1. Y₂Ti₅GaGe₂ [#139]: PBE atomic volume 19.1 Å^3/atom